K4Na2AsP in P-6m2 | SevenNet-l3i5 (machine-learned potential) | c44 10.16 GPa | Hill-averaged Poisson ratio 0.278 | longitudinal sound speed in the polycrystalline material 3.877 km s⁻¹ | transverse wave speed cT in a polycrystalline solid 2.150 km s⁻¹ | θD^el 224.5 K
Ta2W4Nb in R-3m | PET-OMat-S (machine-learned potential) | c44 86.86 GPa | Hill-averaged Poisson ratio 0.351 | longitudinal sound speed in the polycrystalline material 4.585 km s⁻¹ | transverse wave speed cT in a polycrystalline solid 2.198 km s⁻¹ | θD^el 286.5 K
Nb4GaC2P in P-6m2, hexagonal | PET-MAD-S 1.6 (machine-learned potential) | c44 142.4 GPa | Hill-averaged Poisson ratio 0.261 | longitudinal sound speed in the polycrystalline material 6.753 km s⁻¹ | transverse wave speed cT in a polycrystalline solid 3.843 km s⁻¹ | θD^el 526.1 K
BaPtF in R-3m | PET-MAD-S 1.6 (machine-learned potential) | c44 27.63 GPa | Hill-averaged Poisson ratio 0.336 | longitudinal sound speed in the polycrystalline material 3.877 km s⁻¹ | transverse wave speed cT in a polycrystalline solid 1.928 km s⁻¹ | θD^el 225.9 K